Q: What does r²SCAN give for InAu6Ba2Si in #166?
A: The shear modulus is 20.9 GPa, the Young's modulus is 57.2 GPa, the Poisson ratio is 0.37, the density is 10.6 g/cm³, the hydrostatic bulk modulus is 70.3 GPa and the universal anisotropy index is 0.82.

Task: estimate the r²SCAN result for Ir3RuHf4 in #139.
Answer: shear modulus 65.8 GPa, Young's modulus 178 GPa, Poisson ratio 0.35, density 16.6 g/cm³, hydrostatic bulk modulus 196 GPa and universal anisotropy index 0.03

Task: estimate the r²SCAN result for PdCu2Ga3 in Pmc21.
Answer: shear modulus 46.1 GPa, Young's modulus 122 GPa, Poisson ratio 0.32, density 8.64 g/cm³, hydrostatic bulk modulus 108 GPa and universal anisotropy index 1.1

Q: What does r²SCAN give for Ca3Ru2Ga9 in Immm?
A: The shear modulus is 50.6 GPa, the Young's modulus is 126 GPa, the Poisson ratio is 0.25, the density is 6.23 g/cm³, the hydrostatic bulk modulus is 82.7 GPa and the universal anisotropy index is 0.26.